r²SCAN run on Bi1 Ge1 Te3 (space group R-3) finished: bulk modulus = 16 GPa
HSE run on Cd1 O2 Zn1 (space group Pmn2_1) finished: theoretical band gap = 1.61 eV
r²SCAN+rVV10 run on Mo3 S8 Te6 W4 (space group P-6) finished: energy of formation = -0.63 eV per atom
r²SCAN, of the electrons alone, at long wavelengths run on Ge3SiS8 (space group C2) finished: refractive index = 2.186, birefringence = 0.176
HSE run on In2 Mg1 N22 P12 (space group Pm) finished: energy of formation = -0.42 eV per atom
r²SCAN run on Li2BeF4 (space group Cmcm) finished: lowest optical vibration at Γ = 103 cm⁻¹, highest vibration at Γ, without the longitudinal shift = 917 cm⁻¹
r²SCAN run on CrFe3Si4 (space group R3) finished: volume = 11.3 Å³ per atom
r²SCAN run on In1 Na2 Pt1 (space group P6_3/mmc) finished: mean ε2 of the transitions between bands from 800 to 2500 nm = 10.5, mean absorption of a small sphere in water from 700 to 1350 nm = 12.2 μm² per μm³, mean absorption of a small sphere in water from 400 to 700 nm = 28.3 μm² per μm³
GGA-PBEsol run on Hf1 Mo1 Ti2 (space group F-43m) (remark: the magnetic order is undecided) finished: net moment = 0.31 μB per atom
r²SCAN run on Be2 Te3 Zn1 (0 1 0) (space group Imm2) finished: surface energy = 0.37 J/m²
r²SCAN run on As1 Pt6 S11 (space group P2/m) finished: shear modulus = 36 GPa, Young's modulus = 91 GPa
r²SCAN run on TiAlSi (space group Cmcm), spin-orbit: if heavy finished: phonon-limited resistivity at 300 K along the best direction = 8.99 μΩ cm, ratio of the highest to the lowest resistivity by direction = 3.07, phonon-limited resistivity at 77 K by Ziman's formula in r2SCAN, with any correction for spin-orbit coupling = 1.14 μΩ cm, rise of the phonon-limited resistivity with temperature at 300 K in r2SCAN, with any correction for spin-orbit coupling = 0.410 % per K, Drude lifetime of the electrons at 300 K in r2SCAN, with any correction for spin-orbit coupling = 17.1 fs, plasma energy in r2SCAN, with any correction for spin-orbit coupling = 4.46 eV